At the r²SCAN+SOC level, a neutral Sc vacancy in ScIr2In [P4/mmm] (32-atom cell) shows a density of states within about 0.4 eV of the Fermi level of 0.422 states/eV per atom. At the MS-B86bl level, Zr7HfN8O4 [Imm2] (remark: doubtful: it includes the strain energy of another functional's geometry) shows a formation energy of -2.09 eV per atom. At the DFT (PBEsol) level, Nb24Al27Co [R-3m] shows a density of states within about 0.4 eV of the Fermi level of 0.576 states/eV per atom. According to DFT (r2SCAN), Ga2Ir [P-62m] has a formation energy of -0.39 eV per atom. At the DFT-LDA level, an isolated sheet of aluminum sulfide shows an electron affinity of 4.01 eV. According to DFT (r2SCAN), Hf3N2(10-11) surface [R-3c] (6.8 Å thick) has a surface energy of 2.48 J/m². According to r²SCAN+rVV10, CuMn2As2O8(001) surface [P-1] (18.5 Å thick) has a largest spin moment on one atom of 4.307 μB. At the HISS+SOC level, MoTi3Si4(110) surface [Cmc21] (11.7 Å thick) shows a density of states within about 0.2 eV of the Fermi level of 0.441 states/eV per atom. According to DFT (r2SCAN), Pb7S3Se4 [C2/m] (remark: doubtful) has an electron effective mass of 0.16 electron masses. According to hybrid DFT (HSE06), the (100) surface of K3H2F [Immm] (9.7 Å film) has an ionization energy of 4.14 eV. At the DFT (r2SCAN) level, the point defect Al_Sn in lead metastannate [R-3c] (site fraction 1/6) shows a lattice constant a of 5.717 Å, a lattice constant c of 13.87 Å, a mean distance from the doped site to its 6 nearest neighbours of 1.954 Å and a change in volume per atom of -3.073 %. According to MS1, a (100) slab of BiPd2Ca2 (slab thickness of about 8 Å, indexed in the ordered cell, Ca atoms nearest the surface replaced with Ba) has a work function of 1.92 eV. At the DFT (PBEsol) level, the point defect Hf_Nb in Mo5Nb2Ta [I4/mmm] (site fraction 1/8) shows a substitution energy of 0.23 eV. At the hybrid DFT (HSE06) level, the point defect Ga_In in chalcopyrite copper indium sulfide [I-42d] (with 25% gallium) (remark: doubtful) shows a lattice constant c of 11.03 Å. At the hybrid DFT (HSE06) level, PdVTi2 [Ama2] shows a density of states within about 0.4 eV of the Fermi level of 0.645 states/eV per atom. At the DFT-LDA level, the point defect Pb_Al (site 1 of 3) in Al5Ag [P-3m1] (site fraction 1/20) shows a substitution energy of 1.44 eV. At the DFT (PBEsol) level, the point defect Au_Pd× (site 2 of 4) in Au2Pd9Cr [P4/mmm] (cell size N_atoms = 24) (remark: not the ground state) shows a density of states within about 0.4 eV of the Fermi level of 1.166 states/eV per atom, a spin polarisation near the Fermi level of 21.26 % and a largest spin moment on one atom of 2.609 μB. At the DFT-LDA level, GaIrRuCr [F-43m] (remark: not the ground state) shows a magnetic moment of 0.51 μB per atom. At the r²SCAN+D3(BJ) level, GaSF [Pnnm] shows a volume of 17.3 Å³ per atom. At the r²SCAN+SOC level, Al9Pd5Ag [R3] (remark: doubtful: it includes the strain energy of another functional's geometry) shows a formation energy of -0.68 eV per atom. According to optB88-vdW, the point defect K_La (7-fold site) in Pb4Ni3La4 [R3] (site fraction 1/12) has a density of states within about 0.4 eV of the Fermi level of 0.731 states/eV per atom. At the DFT (PBEsol) level, the point defect Sb_C in 3R β-CuCNS (site fraction 1/8) (remark: doubtful: the moment doesn't fit the electron count, so bands are partly filled on this k-mesh) shows a net spin moment of the cell of 0.850 μB and a largest spin moment on one atom of 0.299 μB. According to HSEsol, TiSiO4 [I41/a] has a calculated band gap of 4.07 eV. According to PET-OMat-S+D3(BJ) (machine-learned potential), a neutral Te-on-Se antisite (site 3 of 3) in Mg2Cd3Se3Te2 [Cm] (30-atom cell, from the pure elements) has a formation energy of 0.53 eV.